First-principles data

AgLuS2 (R-3m) was studied in r2SCAN+rVV10, where its total magnetic moment per atom equals 0.0 μ_B/atom.

Tl2PbGeI6 (R3) was studied in optB86b-vdW, where its crystallographic density Dx equals 5.71 g/cm³ and its energy above the convex hull of competing phases equals 58 meV per atom.

YAg5 (P6/mmm) was studied in DFT-r2SCAN, where its V/N equals 20 A^3/atom.

Cu3VTe3S (R3m) was studied in DFT-HSE06, where its calculated smallest direct gap equals 1.51 eV.

Dy3Hg3Sn2 (Cmcm) was studied in DFT-r2SCAN, where its V/N equals 25 A^3/atom.

Within DFT-r2SCAN, YRu2B2 (Fddd) is found to have a mean absorption cross section per unit volume of a small sphere in water at wavelengths from 700 to 1350 nm of 4.6 μm² per μm³ and a mean absorption cross section per unit volume of a small sphere in water at wavelengths from 400 to 700 nm of 13.6 μm² per μm³.

MgF6 (I4/mmm) was studied in HSE06, on the structure from r2SCAN, where its ε∞ (HSE06) equals 1.73.

PdSiS3 (Pmma) was studied in a calculation of effective masses (r2SCAN on HSE06+D3's structure, without spin-orbit coupling), where its direction-averaged hole mass equals 1.23 mₑ, its DOS effective mass of electrons mde equals 0.71 mₑ, its m*e along the lightest axis equals 0.32 mₑ, its m*e along the heaviest axis equals 0.83 mₑ, its vertical energy gap from the conduction band edge to the next band up equals 0.91 eV and its hole DOS mass equals 2.32 mₑ.

CuAu2NbS4 (P-42m) was studied in DFT-r2SCAN, where its crystallographic density Dx equals 5.88 g/cm³ and its energy of cohesion equals 4.14 eV per atom.

Within G0W0 with spin-orbit coupling, BeHI (P21/c) is found to have a calculated VBM–CBM gap of 6.3 eV.

LuZrF7 (P21) was studied in DFT-r2SCAN (remark: without LO-TO splitting), where its highest optical phonon frequency at Γ equals 642 cm-1.

When CsAuI3 (I4/mmm) is measured, the optical gap is 1.31 eV (distorted perovskite, optical reflectivity). Within DFT-HSE06, tetragonal CsAuI3 perovskite (I4/mmm) is found to have a calculated smallest direct gap of 0.80 eV and a calculated band gap with SOC of 0.72 eV.